Computed values

Compound; Space group; Case; Functional; Remark; Result
orthorhombic Ti₂HgSn intermetallic; Pmmm; (110) slab, 4.8 Å thick layer; DFT-PBEsol; -; electronic DOS in a window of about ±0.2 eV centered on the Fermi energy 1.289 states/eV per atom
AuCd-type MoPt; -; (100) slab, 11.3 Å thick layer; DFT-PBE; -; electronic DOS in a window of about ±0.2 eV centered on the Fermi energy 0.974 states/eV per atom
monoclinic PtCu₃ intermetallic; C2/m; -; DFT-PBEsol; -; "electronic DOS in a window of about ±0.2 eV centered on the Fermi energy 0.365 states/eV per atom; mean Fermi velocity ⟨vF⟩ 6.705 10⁵ m/s"
hexagonal MoIr intermetallic; P6̄m2; (112̄0) slab, 9.6 Å thick layer; DFT-PBEsol; -; electronic DOS in a window of about ±0.2 eV centered on the Fermi energy 0.983 states/eV per atom
tetragonal scandium gallium aluminum phosphide (ScGaAl₂P₄); P4/mmm; (110) slab, 12.9 Å thick layer; DFT (r2SCAN); -; electronic DOS in a window of about ±0.2 eV centered on the Fermi energy 0.293 states/eV per atom
tetragonal MnFeAl₂Sn₂ intermetallic; P4̄m2; (001) slab, 12.0 Å thick layer; DFT-PBEsol; -; "electronic DOS in a window of about ±0.2 eV centered on the Fermi energy 0.670 states/eV per atom; spin polarization around the Fermi energy -58.48 %; largest atomic spin magnetic moment 2.209 Bohr magnetons"
NiCu; C2/m; (110) surface, 4.8 Å film; DFT-PBE; doubtful; electronic DOS in a window of about ±0.2 eV centered on the Fermi energy 1.323 states/eV per atom
HfTa2C3; I4/mmm; (110) surface, 6.7 Å film; DFT-PBE; -; electronic DOS in a window of about ±0.2 eV centered on the Fermi energy 0.214 states/eV per atom